Ca2LaTaN4 [Pmn21], neutral La vacancy, 32-atom cell by r²SCAN => calculated widest gap near the Fermi level 2.252 eV, calculated gap between filled and empty levels 0.108 eV
Au-Al compound AuAl8 [I4/mmm, No. 139], (001)-oriented surface, film thickness 4.0 Å by GGA-PBEsol => work function 4.41 eV